compound & symmetry & method & calculated fundamental gap including spin–orbit effects [eV] \\
\hline
Yb2CoH5 & I4mm & r2SCAN & 0.00 \\
Pt2Sr3Ge4 & C2/m & r2SCAN & 0.00 \\
La8IrPt2 & C2/m & r2SCAN & 0.00 \\
Sn2CuMgBa & I-4m2 & r2SCAN & 0.00 \\
Tl3Cs2Sb & C2/c & HSE06 & 0.00 \\
Au5Cu5Pd2 & C2/m & r2SCAN & 0.00 \\
Ga16Os7Zr6 & Fm-3m & r2SCAN & 0.00 \\
Sn2AgTeSe3 & R-3m & HSE06 & 0.00 \\
BiRhMg2 & P4/mmm & HSE06 & 0.00 \\
Sn2Ga3IrY3 & P-62m & r2SCAN & 0.00 \\
Sn2AgSe4 & I-4 & r2SCAN+rVV10 & 0.00 \\
PdTiHf4 & P4/mmm & r2SCAN & 0.00 \\
Pd2NiTe6 & C2/m & HSE06 & 0.00 \\
Zn2Rh3Ta & P4/mmm & r2SCAN & 0.00 \\
Au2Sr2Ba5 & P-3m1 & r2SCAN & 0.00 \\
AuRuCa2N & P4/mmm & HSE06 & 0.00 \\
Pt2Ni3Fe3 & Pmmm & r2SCAN & 0.00 \\
W3Ta2Ti & P4/mmm & r2SCAN & 0.00 \\
InGa7N8 & Cm & HSE06 & 2.69 \\
ZnFeHf2 & P4/mmm & r2SCAN & 0.00 \\
Ni2HgS3 & P-3m1 & r2SCAN & 0.00 \\
Rh6MgSiSb3 & P-6m2 & r2SCAN & 0.00 \\
PtTa2Se4S2 & C2/m & r2SCAN+rVV10 & 0.00 \\
Sn2Pd3Sr & P6/mmm & r2SCAN & 0.00 \\